r²SCAN predicts that a neutral tantalum vacancy (VTa) in Al4TaTi (space group Amm2) (supercell of 36 atoms) has a mean outward shift of the defect site's first shell of neighbours of -0.032 Å and a largest shift of a host atom of 0.077 Å. GGA-PBEsol gives a neutral Nb vacancy in RbNbSe3 (space group Pm) (30-atom cell) a mean outward shift of the defect site's first shell of neighbours of -0.348 Å and a largest shift of a host atom of 1.896 Å. GGA-PBEsol predicts that a neutral carbon vacancy (VC) (site 2 of 2) in ordered Si2.5Ge1.5C (space group R3m) (supercell of 30 atoms) has a mean outward shift of the defect site's first shell of neighbours of -0.212 Å and a largest shift of a host atom of 1.386 Å. GGA-PBE predicts that a neutral zinc vacancy (VZn) (site 2 of 2) in Zn2HgS3 (space group P63mc) (supercell of 36 atoms) has a mean outward shift of the defect site's first shell of neighbours of -0.021 Å and a largest shift of a host atom of 0.215 Å. GGA-PBE gives a neutral Zr vacancy in Hf2ZrCN2 (space group I4/mmm) (30-atom cell) a mean outward shift of the defect site's first shell of neighbours of 0.061 Å and a largest shift of a host atom of 0.093 Å. GGA-PBEsol gives neutral gallium on the antimony site (GaSb) in CuAu-I-type GaAs0.5Sb0.5 (+2.4% biaxial strain in the (001) plane, 32-atom supercell) a mean outward shift of the defect site's first shell of neighbours of -0.165 Å and a largest shift of a host atom of 0.170 Å. GGA-PBEsol predicts that a neutral zinc vacancy (VZn) (site 2 of 2) in Zn2MgO3 (space group C2/m) (supercell of 24 atoms) has a mean outward shift of the defect site's first shell of neighbours of 0.114 Å and a largest shift of a host atom of 0.129 Å. GGA-PBEsol predicts that a neutral silicon vacancy (VSi) (14-fold site) in ordered Hf0.5Ti0.5Si2 (space group F222) (supercell of 36 atoms) has a mean outward shift of the defect site's first shell of neighbours of -0.028 Å and a largest shift of a host atom of 0.256 Å.